Computed values

[r2SCAN+rVV10] cubic AuGeTe [P2_13]: magnetic moment = 0.00 μB/atom